alpha-CaGe2, mobile electrons
functional: HSE06 with spin–orbit coupling
300 K Seebeck coefficient when doped to 1e+18 carriers per cubic centimeter: -33 μV K⁻¹
300 K Seebeck coefficient when doped to 1e+19 carriers per cubic centimeter: -34 μV K⁻¹
300 K Seebeck coefficient when doped to 1e+20 carriers per cubic centimeter: -36 μV K⁻¹
300 K Seebeck coefficient when doped to 1e+21 carriers per cubic centimeter: -31 μV K⁻¹

rucklidgeite (Bi2PbTe4), p-type conduction
functional: r2SCAN with spin–orbit coupling
remark: The undoped crystal's own electrons and holes change the coefficient by 10 μV/K or more up to 10¹⁹ per cm³ at 300 K, up to 10²⁰ at 600 K and up to 10²⁰ at 900 K, and the second set's often at heavier doping and lower temperature too. Those values hang on the gap, and on giving electrons and holes the same relaxation time. r2SCAN usually makes a gap too narrow. HSE06 gives these bands a gap of 0.11 eV
300 K Seebeck coefficient when doped to 1e+18 carriers per cubic centimeter: 105 μV K⁻¹
300 K Seebeck coefficient when doped to 1e+19 carriers per cubic centimeter: 268 μV K⁻¹
300 K Seebeck coefficient when doped to 1e+20 carriers per cubic centimeter: 123 μV K⁻¹
300 K Seebeck coefficient when doped to 1e+21 carriers per cubic centimeter: 33 μV K⁻¹

hexagonal GaSrSbO (P63mc, No. 186), p-type conduction
functional: HSE06 with spin–orbit coupling
300 K Seebeck coefficient when doped to 1e+18 carriers per cubic centimeter: 373 μV K⁻¹
300 K Seebeck coefficient when doped to 1e+19 carriers per cubic centimeter: 189 μV K⁻¹
300 K Seebeck coefficient when doped to 1e+20 carriers per cubic centimeter: 62 μV K⁻¹

wurtzite-derived Mg2PN3, mobile electrons
functional: HSE06 with spin–orbit coupling
300 K Seebeck coefficient when doped to 1e+18 carriers per cubic centimeter: -376 μV K⁻¹
300 K Seebeck coefficient when doped to 1e+19 carriers per cubic centimeter: -188 μV K⁻¹
300 K Seebeck coefficient when doped to 1e+20 carriers per cubic centimeter: -65 μV K⁻¹
300 K Seebeck coefficient when doped to 1e+21 carriers per cubic centimeter: -48 μV K⁻¹

tetragonal GaPt5P (P4/mmm, No. 123), mobile electrons
functional: r2SCAN with spin–orbit coupling
remark: The undoped crystal's own electrons and holes change the coefficient by 10 μV/K or more up to 10²¹ per cm³ at 300 K, up to 10²¹ at 600 K and up to 10²¹ at 900 K, and the second set's often at heavier doping and lower temperature too. Those values hang on the overlap, and on giving electrons and holes the same relaxation time. r2SCAN can close a real gap. HSE06 gives these bands no gap
300 K Seebeck coefficient when doped to 1e+18 carriers per cubic centimeter: 0 μV K⁻¹
300 K Seebeck coefficient when doped to 1e+19 carriers per cubic centimeter: 0 μV K⁻¹
300 K Seebeck coefficient when doped to 1e+20 carriers per cubic centimeter: 0 μV K⁻¹
300 K Seebeck coefficient when doped to 1e+21 carriers per cubic centimeter: -6 μV K⁻¹

TlTi2C MAX phase, mobile electrons
functional: HSE06 with spin–orbit coupling
300 K Seebeck coefficient when doped to 1e+18 carriers per cubic centimeter: 9 μV K⁻¹
300 K Seebeck coefficient when doped to 1e+19 carriers per cubic centimeter: 9 μV K⁻¹
300 K Seebeck coefficient when doped to 1e+20 carriers per cubic centimeter: 9 μV K⁻¹
300 K Seebeck coefficient when doped to 1e+21 carriers per cubic centimeter: 9 μV K⁻¹

Ag2BeGeSe4 (I-4), electrons
functional: r2SCAN with spin–orbit coupling
300 K Seebeck coefficient when doped to 1e+18 carriers per cubic centimeter: -251 μV K⁻¹
300 K Seebeck coefficient when doped to 1e+19 carriers per cubic centimeter: -95 μV K⁻¹
300 K Seebeck coefficient when doped to 1e+20 carriers per cubic centimeter: -64 μV K⁻¹

Sr2Ca(AsO4)2 (R-3m), electrons
functional: HSE06 with spin–orbit coupling
300 K Seebeck coefficient when doped to 1e+18 carriers per cubic centimeter: -379 μV K⁻¹
300 K Seebeck coefficient when doped to 1e+19 carriers per cubic centimeter: -191 μV K⁻¹
300 K Seebeck coefficient when doped to 1e+20 carriers per cubic centimeter: -57 μV K⁻¹

PbPo (Fm-3m), electrons
functional: r2SCAN with spin–orbit coupling
remark: The undoped crystal's own electrons and holes change the coefficient by 10 μV/K or more up to 10²⁰ per cm³ at 300 K, up to 10²⁰ at 600 K and up to 10²⁰ at 900 K, and the second set's often at heavier doping and lower temperature too. Those values, of which some even have their sign reversed, hang on the overlap, and on giving electrons and holes the same relaxation time. r2SCAN can close a real gap. HSE06 gives these bands no gap
300 K Seebeck coefficient when doped to 1e+18 carriers per cubic centimeter: 60 μV K⁻¹
300 K Seebeck coefficient when doped to 1e+19 carriers per cubic centimeter: 30 μV K⁻¹
300 K Seebeck coefficient when doped to 1e+20 carriers per cubic centimeter: -83 μV K⁻¹
300 K Seebeck coefficient when doped to 1e+21 carriers per cubic centimeter: -31 μV K⁻¹

tetragonal CaC2 (I4/mmm, No. 139), mobile electrons
functional: r2SCAN with spin–orbit coupling
300 K Seebeck coefficient when doped to 1e+18 carriers per cubic centimeter: -474 μV K⁻¹
300 K Seebeck coefficient when doped to 1e+19 carriers per cubic centimeter: -279 μV K⁻¹
300 K Seebeck coefficient when doped to 1e+20 carriers per cubic centimeter: -109 μV K⁻¹
300 K Seebeck coefficient when doped to 1e+21 carriers per cubic centimeter: -26 μV K⁻¹

tetragonal MgGeN2 (I-42d, No. 122), mobile electrons
functional: r2SCAN with spin–orbit coupling
300 K Seebeck coefficient when doped to 1e+18 carriers per cubic centimeter: -317 μV K⁻¹
300 K Seebeck coefficient when doped to 1e+19 carriers per cubic centimeter: -138 μV K⁻¹
300 K Seebeck coefficient when doped to 1e+20 carriers per cubic centimeter: -37 μV K⁻¹

tetragonal Ba4RbSb3O (I4/mcm, No. 140), p-type conduction
functional: HSE06 with spin–orbit coupling
300 K Seebeck coefficient when doped to 1e+18 carriers per cubic centimeter: 568 μV K⁻¹
300 K Seebeck coefficient when doped to 1e+19 carriers per cubic centimeter: 372 μV K⁻¹
300 K Seebeck coefficient when doped to 1e+20 carriers per cubic centimeter: 195 μV K⁻¹
300 K Seebeck coefficient when doped to 1e+21 carriers per cubic centimeter: 64 μV K⁻¹

orthorhombic YO4N (Pcca, No. 54), mobile electrons
functional: HSE06 with spin–orbit coupling
remark: The electrons are so heavy that they may hop rather than move in bands, which the calculation assumes
300 K Seebeck coefficient when doped to 1e+18 carriers per cubic centimeter: -788 μV K⁻¹
300 K Seebeck coefficient when doped to 1e+19 carriers per cubic centimeter: -589 μV K⁻¹
300 K Seebeck coefficient when doped to 1e+20 carriers per cubic centimeter: -391 μV K⁻¹
300 K Seebeck coefficient when doped to 1e+21 carriers per cubic centimeter: -189 μV K⁻¹

rhombohedral MgCsH3 (R-3m, No. 166), p-type conduction
functional: HSE06 with spin–orbit coupling
300 K Seebeck coefficient when doped to 1e+18 carriers per cubic centimeter: 638 μV K⁻¹
300 K Seebeck coefficient when doped to 1e+19 carriers per cubic centimeter: 440 μV K⁻¹
300 K Seebeck coefficient when doped to 1e+20 carriers per cubic centimeter: 247 μV K⁻¹
300 K Seebeck coefficient when doped to 1e+21 carriers per cubic centimeter: 88 μV K⁻¹

anti-Ruddlesden-Popper Sr4P2O, p-type conduction
functional: r2SCAN with spin–orbit coupling
300 K Seebeck coefficient when doped to 1e+18 carriers per cubic centimeter: 583 μV K⁻¹
300 K Seebeck coefficient when doped to 1e+19 carriers per cubic centimeter: 387 μV K⁻¹
300 K Seebeck coefficient when doped to 1e+20 carriers per cubic centimeter: 209 μV K⁻¹
300 K Seebeck coefficient when doped to 1e+21 carriers per cubic centimeter: 79 μV K⁻¹

monoclinic CuBS2 (P21, No. 4), p-type conduction
functional: r2SCAN with spin–orbit coupling
remark: The undoped crystal's own electrons and holes change the coefficient by 10 μV/K or more up to 10¹⁸ per cm³ at 900 K, and the second set's often at heavier doping and lower temperature too. Those values hang on the gap, and on giving electrons and holes the same relaxation time. r2SCAN usually makes a gap too narrow. HSE06 gives these bands a gap of 1.96 eV
300 K Seebeck coefficient when doped to 1e+18 carriers per cubic centimeter: 668 μV K⁻¹
300 K Seebeck coefficient when doped to 1e+19 carriers per cubic centimeter: 471 μV K⁻¹
300 K Seebeck coefficient when doped to 1e+20 carriers per cubic centimeter: 279 μV K⁻¹
300 K Seebeck coefficient when doped to 1e+21 carriers per cubic centimeter: 115 μV K⁻¹

monoclinic RbC4N5 (P21/c, No. 14), p-type conduction
functional: r2SCAN with spin–orbit coupling
remark: The holes are so heavy that they may hop rather than move in bands, which the calculation assumes
300 K Seebeck coefficient when doped to 1e+18 carriers per cubic centimeter: 739 μV K⁻¹
300 K Seebeck coefficient when doped to 1e+19 carriers per cubic centimeter: 540 μV K⁻¹
300 K Seebeck coefficient when doped to 1e+20 carriers per cubic centimeter: 342 μV K⁻¹
300 K Seebeck coefficient when doped to 1e+21 carriers per cubic centimeter: 141 μV K⁻¹

hexagonal SnCdCa (P-62m, No. 189), mobile electrons
functional: r2SCAN with spin–orbit coupling
remark: The undoped crystal's own electrons and holes change the coefficient by 10 μV/K or more up to 10²⁰ per cm³ at 300 K, up to 10²¹ at 600 K and up to 10²¹ at 900 K, and the second set's often at heavier doping and lower temperature too. Those values hang on the overlap, and on giving electrons and holes the same relaxation time. r2SCAN can close a real gap. HSE06 gives these bands no gap
300 K Seebeck coefficient when doped to 1e+18 carriers per cubic centimeter: -69 μV K⁻¹
300 K Seebeck coefficient when doped to 1e+19 carriers per cubic centimeter: -69 μV K⁻¹
300 K Seebeck coefficient when doped to 1e+20 carriers per cubic centimeter: -65 μV K⁻¹
300 K Seebeck coefficient when doped to 1e+21 carriers per cubic centimeter: -25 μV K⁻¹

monoclinic SbO2F (Cc, No. 9), mobile electrons
functional: r2SCAN with spin–orbit coupling
300 K Seebeck coefficient when doped to 1e+18 carriers per cubic centimeter: -400 μV K⁻¹
300 K Seebeck coefficient when doped to 1e+19 carriers per cubic centimeter: -209 μV K⁻¹
300 K Seebeck coefficient when doped to 1e+20 carriers per cubic centimeter: -67 μV K⁻¹

Sc2SiO4(CO3) (P-1), electrons
functional: HSE06 with spin–orbit coupling
300 K Seebeck coefficient when doped to 1e+18 carriers per cubic centimeter: -716 μV K⁻¹
300 K Seebeck coefficient when doped to 1e+19 carriers per cubic centimeter: -518 μV K⁻¹
300 K Seebeck coefficient when doped to 1e+20 carriers per cubic centimeter: -320 μV K⁻¹
300 K Seebeck coefficient when doped to 1e+21 carriers per cubic centimeter: -127 μV K⁻¹

monoclinic Sn2AgAs3 (Cc, No. 9), p-type conduction
functional: r2SCAN with spin–orbit coupling
remark: The undoped crystal's own electrons and holes change the coefficient by 10 μV/K or more up to 10¹⁹ per cm³ at 300 K, up to 10²⁰ at 600 K and up to 10²⁰ at 900 K, and the second set's often at heavier doping and lower temperature too. Those values, of which some even have their sign reversed, hang on the overlap, and on giving electrons and holes the same relaxation time. r2SCAN can close a real gap. HSE06 gives these bands a gap of 0.04 eV
300 K Seebeck coefficient when doped to 1e+18 carriers per cubic centimeter: 20 μV K⁻¹
300 K Seebeck coefficient when doped to 1e+19 carriers per cubic centimeter: 54 μV K⁻¹
300 K Seebeck coefficient when doped to 1e+20 carriers per cubic centimeter: 74 μV K⁻¹
300 K Seebeck coefficient when doped to 1e+21 carriers per cubic centimeter: 26 μV K⁻¹

monoclinic GaIn2BiS6 (P21/m, No. 11), mobile electrons
functional: HSE06 with spin–orbit coupling
300 K Seebeck coefficient when doped to 1e+18 carriers per cubic centimeter: -503 μV K⁻¹
300 K Seebeck coefficient when doped to 1e+19 carriers per cubic centimeter: -308 μV K⁻¹
300 K Seebeck coefficient when doped to 1e+20 carriers per cubic centimeter: -131 μV K⁻¹
300 K Seebeck coefficient when doped to 1e+21 carriers per cubic centimeter: -45 μV K⁻¹

trigonal Bi2Ba3TeO9 (P-3c1, No. 165), mobile electrons
functional: HSE06 with spin–orbit coupling
300 K Seebeck coefficient when doped to 1e+18 carriers per cubic centimeter: -413 μV K⁻¹
300 K Seebeck coefficient when doped to 1e+19 carriers per cubic centimeter: -221 μV K⁻¹
300 K Seebeck coefficient when doped to 1e+20 carriers per cubic centimeter: -72 μV K⁻¹
300 K Seebeck coefficient when doped to 1e+21 carriers per cubic centimeter: -22 μV K⁻¹

rhombohedral CeBaO3 (R-3c, No. 167), mobile electrons
functional: r2SCAN with spin–orbit coupling
remark: The electrons are so heavy that they may hop rather than move in bands, which the calculation assumes
300 K Seebeck coefficient when doped to 1e+18 carriers per cubic centimeter: -839 μV K⁻¹
300 K Seebeck coefficient when doped to 1e+19 carriers per cubic centimeter: -641 μV K⁻¹
300 K Seebeck coefficient when doped to 1e+20 carriers per cubic centimeter: -443 μV K⁻¹
300 K Seebeck coefficient when doped to 1e+21 carriers per cubic centimeter: -245 μV K⁻¹